DFT results

r2SCAN run on elemental silicon-I, defect pair of a C interstitial defect and Al at a substitutional site (C_i–Al_Si), q = -1, point group Cs finished: mean C–Si distance over 3 neighbors of the defect C atom in a 64-site cell with one k-point = 1.780 Å, total spin magnetic moment = 0 Bohr magnetons